Formula  Symmetry  Functional  Remark  Electron effective mass m* [m0]
ordered Ga0.5Al0.5ScO3  R3  PBEsol  -  0.70
ordered Ge0.5Si0.5SO  C2  r2SCAN  -  0.75
In3Al3P2As4  C222  PBE  -  0.07
MgTiO3  C2/m  PBE  -  3.00
ordered InSe0.5S0.5  R3m  r2SCAN+D3(BJ)  -  0.15
ordered SrBrCl0.5I0.5  P3m1  r2SCAN  -  0.45
Ti2Sn3S10  C2/m  vdW-DF-cx  -  0.87
Cu3TaSe2S2  Cmm2  r2SCAN  doubtful  1.11